Calculated properties

With r2SCAN meta-GGA, we obtain for an extra Sc atom in amorphous sp²-bonded BN (charge +1, mean over cells' lowest sites) (remark: the glass is a bond-switching model; the guest binds to a flaw of the glass in some cells; an electronic state is unsure) a net Bader charge of Sc of 1.95 e and a M_tot of 0.0 μ_B.
Calculations on Sc diffusing by the vacancy mechanism in intermetallic Mo3Al (Pm-3n) (substituting for Mo, as a complex with a vacant Mo site) with r2SCAN meta-GGA yield a QTAIM charge of Sc in the ground-state configuration of 1.44 e, a magnetic moment of Sc in the lowest-energy state of 0 μ_B, a relaxation volume in the lowest-energy state of 1.1 Å3, a nearest scandium-aluminum separation in the lowest-energy state of 2.74 angstrom and a nearest scandium-molybdenum separation in the lowest-energy state of 2.77 angstrom.